First-principles data

## Ta2Pd18In3Ga (I4/mmm)
hybrid DFT (HSE06) results
remark: doubtful: it includes the strain energy of another functional's geometry
energy of mixing from TaPd9Ga2 and TaPd9In2 in the I4/mmm structure: 5.483 meV/atom